DFT results

Crystal & Symmetry & Theory & Result & lab value \\
\hline
Hf3P2S3 & Cmcm, no. 63 & r2SCAN+rVV10 & density 6.24 g/cc; energy above the convex hull of competing phases 203 meV per atom; E_coh per atom 5.93 eV/atom & - \\
Mg3Al2Sb2 & R-3m & r2SCAN+rVV10 & density 3.79 g/cc; E_coh per atom 2.87 eV/atom; total DOS at the Fermi energy 0.228 per eV per atom & - \\
β-tellurium(IV) oxide & Pbca, no. 61 & r2SCAN & density 5.55 g/cc; E_coh per atom 3.71 eV/atom & density = 5.91 g/cm³ (tellurite); TeO2 (P41212): cohesive energy = 241.8 kcal/mol \\
copper silver phosphide (Cu5AgP2) & P31m, no. 157 & r2SCAN+rVV10 & density 7.75 g/cc; energy above the convex hull of competing phases 94 meV per atom; E_coh per atom 3.86 eV/atom; total DOS at the Fermi energy 0.21 per eV per atom & - \\
SnTeO4 & P2_1/c, no. 14 & r2SCAN+rVV10 & density 6.51 g/cc; energy above the convex hull of competing phases 67 meV per atom; E_coh per atom 4.37 eV/atom & - \\
V2ZnSn2 & Pcc2 & r2SCAN & density 7.35 g/cc; energy above the convex hull of competing phases 70 meV per atom; E_coh per atom 3.51 eV/atom; total DOS at the Fermi energy 0.47 per eV per atom & - \\
AgZrO3 & P21 & r2SCAN & density 6.58 g/cc; E_coh per atom 5.69 eV/atom; total DOS at the Fermi energy 0.026 per eV per atom & - \\
magnesium nickel chromium sulfide (MgNiCr4S8) & I-4m2, no. 119 & r2SCAN & density 3.62 g/cc; energy above the convex hull of competing phases 19 meV per atom; E_coh per atom 4.19 eV/atom & - \\